Computed values

NiPbBr$_{6}$ in R$\bar{3}$ was studied in DFT-PBEsol (remark: without LO-TO splitting), where its highest Γ-point phonon frequency equals 263 cm⁻¹.

C$_{6}$H$_{9}$AlF$_{3}$NO in P2$_{1}$/c was studied in rVV10 (remark: doubtful: two programs disagree under rVV10), where its orientationally averaged effective hole mass (harmonic average) equals 4.365 m0.

Within DFT-HSE06, Ga$_{2}$Al$_{4}$P$_{3}$Sb$_{3}$ in P$\bar{4}$m2 (-2.4% (001) biaxial strain) is found to have a calculated energy gap of 1.01 eV.

LiTaTe2 in P63/mmc was studied in MN12-SX, where its calculated energy gap equals 1.03 eV.

Se in P$\bar{1}$ (under an applied pressure of 1 GPa) was studied in HSE06+D3(BJ), where its strong-absorption edge at α = 10 × 10⁴ cm⁻¹ equals 1.992 eV, its reflectivity R(λ = 589 nm) equals 40.02 %, its index of refraction at 589 nm equals 4.322, its optical extinction coefficient at a wavelength of 589 nm equals 0.708, its index of refraction at 193 nm equals 1.547 and its optical extinction coefficient at a wavelength of 193 nm equals 1.506. Experiment gives Se (amorphous, glassy) at ambient pressure a refractive index of 2.77 (at 640 nm).

Ca$_{3}$TeO$_{6}$ in R$\bar{3}$ was studied in LAK, where its formation energy per atom equals -2.67 eV atom⁻¹.

CSi$_{7}$ in P$\bar{4}$m2 (uniaxially strained by -1.5% along [110]) was studied in GFN1-xTB (tight binding), where its N(E) within ~0.2 eV of E$_{F}$ equals 0.042 states/eV per atom, its strain energy per atom equals 1.392 meV atom⁻¹ and its axial stress under uniaxial loading (tensile positive) equals -1.520 GPa.

Within OFR2, ZnSnSe in P3m1 is found to have a V/N of 21.9 Å³ per atom.